DFT results

crystal & system & theory & remark & E$_{TS}$ − E$_{IS}$, with the adsorbed reactant as initial state [eV] & E$_{TS}$ − E(gas-phase reactant) [eV] \\
\hline
reaction Rh(hfac)(CO)$_2$* → Rh(hfac)(CO)* + CO* on Rh(211) precovered with 11.2 B per nm² & 1.78 nm² cell, hfac: hexafluoroacetylacetonate & r2SCAN+rVV10//rev-vdW-DF2 & the same calculation in rev-vdW-DF2 missed its lab check on clean surfaces' barriers; the slab's lower magnetic state isn't used & 0.16 & -3.80 \\